Within TASK on r2SCAN geometries, AlAs:Ge (F-43m, N_Ge = 3.4×10²⁰ cm⁻³, 1.56% of Al sites) (periodic dopants in the neutral charge state, lattice vectors of the r2SCAN-relaxed undoped host, spin-orbit effects omitted) (remark: not checked against measurements) is found to have a calculated band center of the majority-spin Ge s states within the gap relative to E_VBM of 1.99 eV, a calculated onset of the majority-spin Ge s-derived gap state above the VBM of 1.74 eV, a calculated maximum energy of the majority-spin Ge s-derived gap states above the VBM of 2.06 eV, a filling fraction of the majority-spin Ge s state in the bandgap of 98 % and a Ge character of the majority-spin Ge s level in the band gap of 31 %.